DFT results

formula  symmetry  system  functional  result
Mn1 Ni1 Se3  R3̄  (101̄1) surface, 10.1 Å film  PET-OMat-S (machine-learned potential)  specific surface energy 0.6 J m-2
Cu2 La1 Sb1 Sn1  Cmme  Zn dopant on a Cu site (5-fold site), 1 in 12  r2SCAN+SOC  N(E) within ~0.4 eV of EF 0.228 states/eV per atom